First-principles data

Task: estimate the vdW-DF3-opt1 result for tetragonal silicon disulfide (SiS2) (P42/mnm, #136) (remark: doubtful: the gap is so narrow that the bands may be crossed or inverted).
Answer: calculated bandgap energy 0.1 eV

Task: estimate the r²SCAN result for triclinic AgCuIn2SeS3 (P1, #1).
Answer: calculated bandgap energy 0.4 eV